DFT results

With PBEsol + Boltzmann transport, we obtain for ordered Mg0.5Cd0.5Ag [Fm-3m] (remark: the same calculation in r2SCAN missed its lab check) an intrinsic (phonon-limited) resistivity ρ at 295 K of 4.43 uOhm cm, an intrinsic (phonon-limited) resistivity ρ at 373 K of 5.64 uOhm cm and an intrinsic (phonon-limited) resistivity ρ at 673 K of 10.3 uOhm cm.
Calculations on the reaction Ru(CO)3(tmm·H)* + H2 → RuH(CO)3(tmm·H)* + H* (with that H on an atom that held the fragment, and then RuC7H8O3 leaves to the gas) on amorphous TiO2 substrate (OH density 4.1/nm²) after the Ru(tmm)(CO)3 precursor chemisorbs on O-H* without ligand loss to give O-Ru(CO)3(tmm·H)* (in-plane cell area 1.46 nm², pressure of the gas 10 Pa) with transition-state theory on HSE06-D3(BJ)//r²SCAN+rVV10 (remark: not checked against measurements; a lower path may exist; an upper limit; one patch of a glass that a learned potential made) yield a log10 of the site-normalized net reaction rate in s⁻¹ at 150 °C, with competing channels neglected of -10.5, a log10 of the site-normalized net reaction rate in s⁻¹ at 250 °C, with competing channels neglected of -7.9, a log10 of the site-normalized net reaction rate in s⁻¹ at 350 °C, with competing channels neglected of -6.1 and a log10 of the site-normalized net reaction rate in s⁻¹ at 450 °C, with competing channels neglected of -4.7.
Calculations on oxygen-deficient antipolar Pbca Hf0.5Zr0.5O2 with cation fractions of 12.5% Al and 6.25% Si compensated by vacancies at 3.12% of the oxygen positions (zero stress, one Hf13Zr13Al4Si2O62 special quasirandom structure (SQS)) with LDA (remark: not checked against measurements) yield a short lattice constant of the pseudocubic cell of 4.908 Å, a bpc (apc ≤ bpc ≤ cpc) of 5.010 Å and a longest pseudocubic lattice parameter of 5.108 Å.
With ωB97M-V/C-PCM//B3LYP-D4, we obtain for the aqueous cleavage of the Si-O bond of SiF3-OB(OH)3⁻ (a cluster model of borosilicate glass) by water (+3 explicit H2O, pure H2O, associative) (remark: this method missed its lab check; no saddle was found, so a constrained structure stands in for it) a ΔG‡ of TS4 (Si–O bond scission) measured from the separated reactants at 25 °C of 20.4 kJ mol⁻¹.
Calculations on the first transition state in the aqueous cleavage of the Si-O bond of Si(OSi(OH)3)2F-OSi(OH)3 (a cluster model of SiO2) by OH⁻ (3 further explicit waters, etchant at 1 mol/L, associative path; at this point: Si-O forms and H transfer) with B3LYP-D4/C-PCM yield an internuclear distance of the scissile Si–O bond to the leaving group of 1.653 Å, an unsigned wavenumber of the imaginary mode of 665 cm-1, a Si-O distance (forming bond) of 1.898 Å and a bond angle between the attacking and departing groups of 89 °.
With r²SCAN, we obtain for B_As in zincblende GaAs (0 charge state, C_3v configuration) an average B–Ga bond length (3 bonds of the defect B, 64-site supercell, single k-point) of 2.087 Å and a total magnetic moment (spin contribution) of 0 μB.
Calculations on gas-phase H2O⁺ formation via e⁻ + Ru(CO)3(OH2) → Ru(CO)3 + H2O⁺ + 2e⁻ with ωB97M-V//ωB97X-D3(BJ) (remark: not checked against measurements) yield a thermodynamic threshold energy at 0 K of 13.39 eV.
Calculations on a C atom (bonded to O and Ru; one of 3 alike) of gaseous tricarbonyl(2,3-dimethylbutadiene)ruthenium (Ru(dmbd)(CO)3) (isolated gas-phase molecule) with r²SCAN on r²SCAN+rVV10 geometries yield a Bader charge on C in the ground state of 0.98 e and a Bader charge on core-ionised C, counting the hole's positive charge of 0.42 e.
With RPBE//rev-vdW-DF2, we obtain for splitting of chemisorbed CH3C into adsorbed CH2C and a hydrogen adatom on Si-terminated NiSi2(111) an activation energy from the adsorbed reactant of 1.07 eV.
Calculations on Pt2Si [I4/mmm] (tensile axis ∥ [110], all other σij = 0) with RPBE (remark: the same calculation in r2SCAN missed its lab check) yield an ideal tensile strength (first maximum of the true stress) of 5.16 GPa.
Calculations on a Ga atom (neighbours O at 1.83, 1.85, 1.88 and 1.93 Å; nearest metal Zn at 3.10 Å; 2.61 Å from the defect) at interstitial H (charge 0; as H on metal; nearest metals Zn at 1.7 Å, Zn at 1.8 Å, Ga at 2.6 Å, Ga at 3.3 Å and Zn at 3.3 Å) in low-density amorphous InGaZnO4 (5.53 g/cm³) with LAK on r²SCAN geometries (remark: a learned potential made the glass; the isotropic part lacks core polarization; this form is never the stable one in HSE06) yield a ⁶⁹Ga Fermi-contact hyperfine constant of -25.9 MHz, a smallest-magnitude principal value of the ⁶⁹Ga hyperfine tensor of -24.7 MHz, a principal ⁶⁹Ga hyperfine coupling constant of intermediate magnitude of -25.9 MHz and a principal value of A(⁶⁹Ga) with the largest magnitude of -27.0 MHz.
With RPBE on rescaled r²SCAN geometries, we obtain for the Mo-H pair (Mo on Al's site and interstitial H) in Al [Fm-3m] (supercell of 108 sites, pair distance 1.77 Å, 3 shared host neighbours, H with 3 neighbouring Al) (remark: not checked against measurements; takes r2SCAN's k-mesh correction, which is too large for this functional) a binding energy (positive for attraction) of 0.054 eV.
With rev-vdW-DF2//r²SCAN+rVV10, we obtain for the removal of one surface atom as AlCl3(g) on AlN(10-10), with one OH on each top Al and one H on each top N, after adsorbing 4.3 HCl per nm² (0.93 nm² cell) (remark: not checked against measurements; a rebuilt layer, which a real surface needn't reach; an upper bound; the starting surface has a lower form) an energy cost of removal at the easiest site found, with any ligands abstracted from the surface of 4.81 eV.
With LDA, we obtain for a superlattice of alternating rutile TiO2 and HfO2 layers in the (110) orientation (3/1 periodicity in cation planes, stress-free cell, space group Pm, ideal rutile frame with a ≤ b) (remark: not checked against measurements; the rutile cell can't hold a distortion that may lower it; its symmetry isn't settled) a cell length a of 4.633 Å, a b-axis lattice constant of 4.633 Å, a unit-cell dimension c of 3.005 Å, a Vf.u. of 32.25 Å3 and a largest cell-angle deviation Δθ_max from 90° of 1.1 °.
Calculations on interstitial S in TiSi2 [Fddd] (with a the shortest axis and c the longest) with RPBE + defect scattering theory (remark: not checked against measurements; a host atom left its site as it relaxed) yield a Tr(Δρ0)/(3c) (c → 0) of 15.0 μΩ cm per at.%.
Calculations on Cr_Hf in monoclinic HfO2 [P21/c] (overall spin moment 2 μB when the defect charge is +2, 1 μB when it is +1) with HISS (remark: the same atoms are lower as another defect; the host also self-traps holes; such barriers missed their lab check, and real ones can be far lower) yield a classical hole capture barrier at charge +1 from the configuration coordinate diagram of 0.05 eV and a Marcus barrier for valence-band hole capture by the +1 charge state of 0.03 eV.
With HSE06, we obtain for monoclinic (P21/c) ZrO2 with Y on 12.5% of the cation sites and Ta on 12.5% of the cation sites (stress-free, one quasi-random Zr24Y4Ta4O64 cell) (remark: not checked against measurements) a computed E_gap (counting any defect levels) of 5.00 eV.
Calculations on acetic acid adsorbed on fluorinated β-Ga2O3(010), with 2.9 terminal F and 8.7 bridging F per nm² (undissociated, 0.73 molecules/nm²) with rev-vdW-DF2//r²SCAN+rVV10 (remark: not checked against measurements; the surface is metastable, as it has a lower form) yield an adsorption energy (negative if bound) of -1.61 eV.
Calculations on the reaction La(N2H4)* + 3 F* → La vacancy + LaF3(N2H4)(g) at a top La atom (originally bonded to 9 F) on LaF3(0001) facet (simulation cell with a 1.33 nm² cross-section parallel to the surface) with rev-vdW-DF2//r²SCAN+rVV10 (remark: not checked against measurements) yield a desorption energy of the volatile etch product of 5.30 eV.
Calculations on the electron-induced fragmentation of gas-phase AgO into O⁺, a neutral silver atom and 2 outgoing electrons with r²SCAN-D4//ωB97X-D3(BJ) (remark: not checked against measurements) yield a thermodynamic threshold energy at 0 K of 15.87 eV.
Calculations on CF2CO(ads) on Ir(211) with rev-vdW-DF2 yield a ΔZPE_ads of 0.04 eV, a net charge of the adsorbed species by Bader analysis of -0.84 e, an adsorbate-induced work function change, one adsorbate per 1.09 nm² of 0.26 eV and a highest harmonic vibrational frequency of the adsorbate of 1131 cm-1.
With HSE06, we obtain for the F_O–N_O complex in rutile GeO2 (global-minimum configuration found for each charge state) (remark: not checked against measurements) a defect relaxation volume for q = 0 of 3.7 Å3, a rate of change of formation energy with (001) in-plane biaxial tensile strain at charge 0 of -73 meV/% and a strain derivative of the defect formation energy under uniaxial tension along [100], charge state 0 of -20 meV/%.
Calculations on a full inhibitor layer of imidazole (bound by imidazole → imidazole*) on amorphous Al2O3 with 7.2 OH/nm² (lateral cell area 1.11 nm², 1.8 molecules per square nanometre) with transition-state theory on HSE06-D3(BJ)//r²SCAN+rVV10 (remark: r2SCAN+rVV10 missed its lab check on layers' densities and losses; one more molecule would fit; one patch of a glass that a learned potential made; the slab has a lower form) yield a log10[k_des,mol (s⁻¹)] at 150 °C of 5.6, a log10[k_des,mol (s⁻¹)] at 250 °C of 7.8, a log10[k_des,mol (s⁻¹)] at 350 °C of 9.3 and a log10[k_des,mol (s⁻¹)] at 450 °C of 10.4.
Calculations on the gas-phase reaction VCl4 + HF → VFCl3 + HCl with PBE0-D3(BJ) (remark: not checked against measurements) yield a heat of reaction at 298 K (ΔH, negative if exothermic) of -6.9 kJ mol⁻¹ and a reaction entropy ΔSr (298 K, 1 bar) of 16 J/(mol K).
Calculations on trihydrido(trimethylamine)aluminium adsorbed on a full inhibitor layer of aniline (bound by aniline → C6H6N* + ½ H2; 1.9 per nm²), less one molecule per cell, on bare Ru(0001) surface (cell footprint 1.57 nm²) with transition-state theory on optB88-vdW//r²SCAN+rVV10 (remark: not checked against measurements; with estimated vibrations) yield an Arrhenius parameter Ea of molecular desorption at 250 °C of 3.53 eV, a log10[k_des,mol (s⁻¹)] at 150 °C of -25.2, a log10[k_des,mol (s⁻¹)] at 250 °C of -17.1 and a log10[k_des,mol (s⁻¹)] at 350 °C of -11.7.
Calculations on a free-standing 0.76 nm thick (100) film of Rh [Fm-3m] (4 atomic layers thick, top surface covered by an ordered hydrogen overlayer at 6.9 atoms nm⁻², T = 300 K, current ∥ [011]) with r²SCAN (remark: not checked against measurements; magnetic here, unlike the bulk, perhaps spuriously; functionals differ widely on its moments) yield a width-normalized ballistic conductance of 14.4 G₀/nm, a ballistic conductance per unit area of 1.47 ×10¹⁵ S/m², a conductance per unit cross section relative to bulk in the ballistic limit of 0.635, a ratio of electrical conductivity to that of the bulk for a common constant relaxation time of 0.399, a majority-spin ballistic conductance fraction G_maj/(G_maj + G_min) of 37 % and a ballistic conductance relative to the clean film along the same crystal direction of 0.847.
Calculations on CH2OH adsorbed on Al/Co-terminated CoAl(110) with rev-vdW-DF2 yield a length of the O–H bond in the adsorbed state of 0.98 Å.
With DD-RSH-CAM, we obtain for N_O in ZrO2 [Pca21] (Wyckoff 4a site, coordinated by 3 Zr and 1 O, mean neighbour distance 2.23 Å) a d_min(N–O), q = +5 of 1.23 Å, a Δr(N) from the lattice site, q = +5 of 1.88 Å, a d_min(N–O), q = +4 of 1.31 Å, a Δr(N) from the lattice site, q = +4 of 1.60 Å, a d_min(N–O), q = +3 of 1.42 Å and a Δr(N) from the lattice site, q = +3 of 1.47 Å.
With RPBE//rev-vdW-DF2, we obtain for NiI2(ads) on Ni(111) (remark: the same calculation in rev-vdW-DF2 missed its lab check) an adsorption energy E_ads (negative = bound) of -2.50 eV and an E_f [reference phases: Ni(s), HI(g), H2(g)] of -2.11 eV.
With r²SCAN, we obtain for an O atom (bonded to 1 In, 1 Ga and 1 Zn; 3.77 Å from the defect) at an O vacancy holding one H (charge +1; as H on metal; the missing O was bonded to 2 In and 1 Zn; nearest metals In at 1.9 Å, Zn at 2.3 Å, In at 2.6 Å, Ga at 2.9 Å and Ga at 3.3 Å) in amorphous In-Ga-Zn-O (In:Ga:Zn = 3:2:1) (remark: such values missed their lab check; a learned potential made the glass; includes a lasting rearrangement of the glass) a C_Q(¹⁷O) of -3.63 MHz and a quadrupolar asymmetry of 0.61.
With r²SCAN-D4/SMD//B3LYP-D4, we obtain for the aqueous cleavage of the Si-N bond of Si(NH2)3-N(SiH3)2 (a cluster model of silicon nitride) by NH2OH (by its O) (3 extra explicit H2O, [etchant] = 1 M, associative pathway) (remark: this method missed its lab check) a ΔGRC relative to isolated reactants (T = 25 °C) of 13.5 kJ mol⁻¹, a Gibbs free energy of the first transition state (Si-O bond formation) relative to the separated reactants at 25 °C of 59.2 kJ mol⁻¹, a ΔG(INT1, adduct) at 25 °C relative to separated reactants of -2.5 kJ mol⁻¹, a G_rel of the 2nd TS (H transfer, 25 °C, reference: reactants at infinite separation) of 19.6 kJ mol⁻¹, a ΔG of the second intermediate vs. separated reactants (adduct, 25 °C) of 21.2 kJ mol⁻¹ and a relative Gibbs energy of the third transition state (Si-O bond formation, 25 °C, separated reactants = 0) of 55.6 kJ mol⁻¹.
With HISS, we obtain for Va_Si in alpha-quartz SiO2 [P3221] (net spin moment: 1 μB for charge -1, 0 μB for charge -2, metastable defect configuration for charge -1) (remark: one charge is never the lowest (negative U)) a generalised configuration coordinate offset ΔQ between the -1 and -2 charge states of 2.35 amu^½ Å and a maximum atomic displacement between charge states -1 and -2 of 0.26 Å.